With PBEsol ΔSCF on HSE06 geometries, we obtain for a Si atom (bonded to 3 Si at 2.33 to 2.38 Å and 1 Al at 2.41 Å; bonded to the added Al; 1.9 Å into the Si from the interface) at a Si dangling bond (backed by three Si, a model of the Pb1 centre) with Al in place of the Si (charge 0; 0.8 Å into the Si from the interface) in a stack of SiO₂/Si(001) interface (remark: atoms' shifts narrowly missed their lab check; one small model of the interface; the frozen core made Si's shifts 12% too large in test molecules) a Si 2p binding energy minus its mean over interior atoms of the silicon without the defect of -0.33 eV, an initial-state (IS) core-level shift ΔEIS of Si 2p, with the mean binding energy inside the defect-free silicon taken as zero of -0.37 eV and a contribution of final-state effects to ΔEB(Si 2p), measured from the mean EB inside the Si without the defect of 0.04 eV. With r²SCAN ΔSCF on HSE06 geometries, we obtain for a Si atom (bonded to 3 O at 1.66 to 1.84 Å and 1 Hf at 2.80 Å; 1.3 Å from the defect's centre; 0.7 Å into the amorphous SiO2 from the SiO2/HfO2 interface nearest the channel's upper face) at an O vacancy (charge 0; 0.1 Å into the amorphous HfO2 from the SiO2/HfO2 interface nearest the channel's upper face) in a stack of HfO₂/SiO₂ gate stack on Si(001) (remark: atoms' shifts narrowly missed their lab check; one small model of the interface; includes a wider rearrangement of the stack; atoms move off their sites; a final state kept from drawing electrons into an empty level; the frozen core made Si's shifts 12% too large in test molecules) a Si 2p core-level shift relative to the same atom in the defect-free structure of -0.94 eV. Calculations on a Si atom (bonded to 3 C at 1.87 to 2.01 Å; 1.8 Å from the defect's centre; 3.5 Å into the 4H-SiC from the interface at the Si face (0001) of 4H-SiC) at a C vacancy (charge 0; 3.8 Å into the 4H-SiC from the interface at the Si face (0001) of 4H-SiC) in a stack of SiO₂/4H-SiC (polar faces) with HSE06 ΔSCF (remark: atoms' shifts narrowly missed their lab check; one small model of the interface; the frozen core made Si's shifts 12% too large in test molecules) yield a Si 2p binding energy minus its average over interior sites of the 4H-SiC without the defect of -0.09 eV. Calculations on a Si atom (bonded to 1 O at 1.62 Å, 2 N at 1.70 to 1.78 Å and 1 Cl at 2.07 Å; bonded to the added Cl; 4.1 Å into the amorphous Si4O5N2 from the interface) at a Si dangling bond (backed by two N and one O) with added Cl (charge 0; 4.2 Å into the amorphous Si4O5N2 from the interface) in a stack of Si₄O₅N₂/Si(001) interface with HSE06 ΔSCF (remark: atoms' shifts narrowly missed their lab check; one small model of the interface; the frozen core made Si's shifts 12% too large in test molecules) yield a Si 2p core-level shift relative to the same atom in the defect-free structure of 0.88 eV.